DFT results

Crystal  Case  Functional  Remark  Electron barrier (interface that the polarization points away from) [eV]  Electron barrier (interface that the polarization points toward) [eV]  Hole barrier (interface that the polarization points away from) [eV]  Hole barrier (interface that the polarization points toward) [eV]
Ru/o-Hf0.5Zr0.5O2/Ru stack in short circuit ((111)-oriented Pca2_1 film, (0001)-oriented metal)  hcp ruthenium strained onto a cation-ordered film of 8 cation planes, sharp-interface monodomain model, polarization relative to the cubic CaF₂-type structure  r2SCAN+rVV10  the same calculation in HSE06 missed its lab check  1.83  2.05  2.76  2.54